Computed values

Within HSE, B12SiC (R3m) is found to have an E_form of 0.03 eV/atom. Within PET-OMat-S (machine-learned potential), Ba2SnS4 (No. 11) is found to have an E_form of -1.43 eV/atom. Within r²SCAN, Li2AcBSe3S (Cm) is found to have an E_form of -1.40 eV/atom. Within HSE, GaAl5PAs5 (No. 156) is found to have an E_form of -0.61 eV/atom. Within r²SCAN, CsLi2Bi (Pmmn) is found to have an E_form of -0.62 eV/atom. TaNb2Si6 (No. 21) was studied in TPSS (remark: doubtful: it includes the strain energy of another functional's geometry), where its E_form equals -0.60 eV/atom. Within HSE, CaCo3SnGe (P-6m2) is found to have an E_form of 0.14 eV/atom. Ti3Si5 (No. 189) was studied in HSE, where its E_form equals -0.43 eV/atom. Within HSE, CaS2 (No. 63) is found to have an E_form of -1.37 eV/atom. ordered AgAlSe1.5S0.5 (No. 5) was studied in MS2, where its E_form equals -0.68 eV/atom. Al4NP2As (Pmm2) was studied in r²SCAN+D3(BJ)-ATM (remark: doubtful: it includes the strain energy of another functional's geometry), where its E_form equals -0.70 eV/atom. Within r²SCAN+rVV10, Ta2RhNiCu2Al2 (No. 115) is found to have an E_form of -0.37 eV/atom. BaVAsO6 (No. 149) was studied in r²SCAN, where its E_form equals -2.31 eV/atom. Within GGA-PBEsol, Mn3CoB2 (No. 42) is found to have an E_form of -0.41 eV/atom. Li2HgI4 (P-42m) was studied in PET-OMAD-S (machine-learned potential), where its E_form equals -0.95 eV/atom. Within rVV10, VWSe3Te (P3m1) is found to have an E_form of -0.43 eV/atom. Within DFT-LDA, stannite Zn2CuInS4 (No. 121) is found to have an E_form of -0.74 eV/atom. LiBaN (No. 131) was studied in DFT-LDA, where its E_form equals -0.82 eV/atom. WVN (No. 156) was studied in DFT-LDA, where its E_form equals -0.86 eV/atom. Within SCAN, BaSrGa4 (P6/mmm) (remark: doubtful: it includes the strain energy of another functional's geometry) is found to have an E_form of -0.57 eV/atom. ZrAlB4 (Pmma) (2 + 2 superlattice) was studied in HSE, where its E_form equals -0.50 eV/atom. BaLaPd2Sb2 (P-3m1) was studied in PET-MAD-S 1.6 (machine-learned potential), where its E_form equals -1.19 eV/atom. BaCa2LaIr (P4/mmm) was studied in MACE-MPA-0 (machine-learned potential), where its E_form equals -0.28 eV/atom. Within HSE, Sn5Ge4Pb3 (No. 156) (remark: doubtful: it includes the strain energy of another functional's geometry) is found to have an E_form of 0.17 eV/atom. Within LAK, VIr (Pm-3m) is found to have an E_form of -0.50 eV/atom. Within r²SCAN+SOC, HfZrTiN3 (No. 187) is found to have an E_form of -1.82 eV/atom. MoNiAl2 (P4mm) was studied in MS-B86bl (remark: doubtful: it includes the strain energy of another functional's geometry), where its E_form equals -0.16 eV/atom. SrCaZnGa (No. 38) was studied in SCAN (remark: doubtful: it includes the strain energy of another functional's geometry), where its E_form equals -0.35 eV/atom. InGa2Sb3 (No. 25) was studied in GGA-PBEsol, where its E_form equals -0.09 eV/atom. Sn3PbSe2Te2 (Fmm2) was studied in WC, where its E_form equals -0.40 eV/atom. RbTlS (No. 156) was studied in rSCAN (remark: doubtful: it includes the strain energy of another functional's geometry), where its E_form equals -0.84 eV/atom. CaHfN2 (I-42d) was studied in MS-B86bl, where its E_form equals -1.31 eV/atom.